* Ba₃Zn₂P₄ [C2/m], (2 0 1̄) slab, top layer half a plane of Ba, then P: r2SCAN+rVV10 electron work function 1.83 eV
* ZnTaO₃F [P1̄], F_O, site 2i at 0.21 0.38 0.9: HSE06 (remark: further charges may be stable) transition level ε(+/−) measured from the VBM 5.00 eV, transition level ε(+/−) measured down from the CBM 0.98 eV
* YScMg₂Ag₄ [R3̄m], (011̄8) slab, top layer YScMg₂Ag₄, then YScMg₂Ag₄: r2SCAN outward shift δz of outer Mg atoms with respect to mid-slab -0.07 Å, outward shift δz of outer Y atoms with respect to mid-slab 0.12 Å, outward shift δz of outer Sc atoms with respect to mid-slab -0.12 Å
* Nb₅Pd₄P₄ [I4/m]: r2SCAN E_f -0.82 eV atom⁻¹